KScSn2O6 (Amm2) was studied in PBEsol, where its theoretical band gap equals 1.24 eV.